Computed values

Crystal & Symmetry & Method & Result \\
\hline
CdBeO2 & Pna21 & r²SCAN & G-modulus 62.1 GPa; Young's modulus E 164 GPa; Poisson's ratio ν 0.32; density ρ 6.07 g/cm3; K 153 GPa; universal anisotropy index A^U 0.35 \\
Sr2PbCl6 & P42/mnm & r2SCAN+rVV10 shifted to the HSE06 gap & n(0) 1.73; high-frequency dielectric constant 3.01; RI at 589 nm 1.77; static electronic birefringence 0.042; birefringence value (Δn) at λ = 589 nm 0.045; constringence 30 \\
rhombohedral Co1 Fe3 Sc2 & R$\bar{3}$m & r²SCAN & B$_0$ 127 GPa \\
cubic F6 Fe1 Fr2 Rb1 & Fm$\bar{3}$m & HSE06 & calculated bandgap energy 5.27 eV \\
orthorhombic Ba3 Bi2 O1 & Cmcm & r2SCAN+rVV10 & average QTAIM atomic volume of Ba 29.2 Å³; average QTAIM atomic volume of Bi 52.2 Å³; average QTAIM atomic volume of O 18.4 Å³ \\
Na3LiZnFeO6 & C2 & r2SCAN+U & formation energy from the elements -1.55 eV/atom \\
hexagonal Fe1 Mn3 N3 & P6$_3$/mmc & r²SCAN & principal EFG component V$_{zz}$ at the Mn site -5.03 ×10²¹ V/m²; η$_Q$(Mn) 0.84; modulus of the manganese nuclear quadrupole coupling e²Qq/h 40.2 MHz; position of the highest-frequency peak in the manganese NQR spectrum 10.9 MHz; principal EFG component V$_{zz}$ at the Fe site 5.53 ×10²¹ V/m²; η$_Q$(Fe) 0.00 \\
monoclinic Al3 Cs1 S5 & P2$_1$/c & r2SCAN+rVV10 & formation energy relative to the convex hull 0.0 meV per atom; atomization energy per atom 4.46 eV/atom; density ρ 2.67 g/cm3 \\